DFT results

intermetallic Ag3Zn5Al3 in No. 156 by DFT (r2SCAN) -> ρ 7.09 g/cc, energy relative to competing phases 32 meV/atom, cohesive energy per atom 2.44 eV/atom, total density of states (TDOS) at EF 0.30 per eV per atom
rubidium rhenium oxide Rb3ReO5 in No. 14, (110) face by DFT (r2SCAN) (remark: perhaps lowered by a distortion) -> surface formation energy 0.22 J/m^2
bismuth tetroxide in No. 15 by AMSET without the carriers' screening of phonons (r²SCAN's bands fitted to HSE06's, with spin-orbit coupling) -> μn at 900 K from AMSET 3 cm²/Vs, (S²σ)_max (n-type, T = 900 K, AMSET) 4.1 μW/(cm K²), n-type Seebeck coefficient S (10¹⁹ cm⁻³, 900 K, AMSET) -448 μV/K, ZT at optimal n-type doping (T = 900 K, assumed κL) 0.30, AMSET electron mobility along the second-best axis at 900 K 3 cm²/Vs, polar optical phonon scattering rate of electrons in the pure crystal at 900 K 561.1 per ps
AsP in No. 225 by DFT (r2SCAN) -> RMS Fermi velocity vF,rms 13.73 10⁵ m/s, a-axis plasma energy ħω_p 9.74 eV, plasma frequency along the b axis 9.74 eV, ωp (E ∥ c) 9.74 eV